Simulation summary

- CrVNbN3 (space group I4mm): DFT-LDA volume 9.0 Å3/atom